(2×1)-reconstructed Si(100) surface with each dimer atom capped by a single H, etch step (*Si)2(*SiH)Si(OH) + H2O(g) + NH3(g) → (*Si)(*SiH)Si(OH)2 + *SiH + NH3(g) (H2O breaking the Si-Si back bond, with NH3 as the proton's relay), in-plane cell area of 1.18 nm² / r2SCAN+rVV10 (remark: not checked against measurements) / co-adsorption energy of the two reactant molecules (negative if bound) -1.10 eV / reaction energy ΔEr (free reactants → free products) -0.43 eV / final-state energy relative to the separated reactants (products still adsorbed) -0.99 eV / E_des of the gaseous product 0.56 eV
Ge(111) with a single hydrogen atom chemisorbed on each first-layer germanium atom, etch step (*Ge)3GeF + HF(g) + HF(g) → (*Ge)2GeF2 + *GeH + HF(g) (HF breaking the Ge-Ge back bond, with a second HF as the proton's relay), in-plane cell area of 1.25 nm² / HSE06-D3(BJ)//r2SCAN+rVV10 (remark: not checked against measurements) / co-adsorption energy of the two reactant molecules (negative if bound) -0.86 eV / reaction energy ΔEr (free reactants → free products) 0.45 eV / final-state energy relative to the separated reactants (products still adsorbed) 0.08 eV / E_des of the gaseous product 0.37 eV
α-cristobalite SiO2(101) with 4.9 single silanols per nm², etch step (*O)3Si(OH) + HF(g) + MeOH(g) → (*O)3SiF + CH3OH(g) + H2O(g) (HF replacing OH, with MeOH as the proton's relay), 1.63 nm² cell / HSE06-D3(BJ)//r2SCAN+rVV10 (remark: not checked against measurements) / co-adsorption energy of both molecules before reaction (negative if bound) -1.36 eV / reaction energy ΔE = E(separated products) − E(separated reactants) -0.32 eV / E(adsorbed products) − E(separated reactants) -1.37 eV / energy required to desorb both product molecules into the gas phase 1.06 eV
monoclinic HfO2(-111), hydroxylated (2.3 nm⁻² terminal OH, 2.3 nm⁻² bridging OH, 2.3 nm⁻² H2O), etch step *Hf + *OH + HCl(g) + H2O(g) → *Hf-Cl + H2O(g) + H2O(g) (HCl turning OH into H2O, with H2O as the proton's relay), cell area 1.31 nm² / ωB97M-V//r2SCAN+rVV10 (remark: not checked against measurements) / co-adsorption energy of both molecules before reaction (negative if bound) -1.31 eV / reaction energy ΔE = E(separated products) − E(separated reactants) -0.45 eV / E(adsorbed products) − E(separated reactants) -1.96 eV / energy required to desorb both product molecules into the gas phase 1.51 eV